## gas-phase reaction WCl5 + HOSiH2OSiH2OH → W(OSiH2OSiH2OH)Cl4 + HCl, path: proton relay through the neighboring OH; second reactant: a molecular model of a pair of neighbouring silanols; surface modeled: silica
ωB97M-V//ωB97X-D3(BJ) results
remark: not checked against measurements; the direct proton transfer may be lower; strong spin-orbit coupling is left out
enthalpy of the doublet transition state relative to the separated reactants at 298 K: -45.1 kJ mol⁻¹

## gas-phase reaction Sn(OtBu)4 + HF → SnF(OtBu)3 + tBuOH
ωB97M(2)//PBE0-D3(BJ) results
remark: not checked against measurements; the reactants first form a complex; the barrier from the reactants' complex may be much higher
apparent enthalpy barrier of the single step at 298 K, relative to infinitely separated reactants: -18.7 kJ mol⁻¹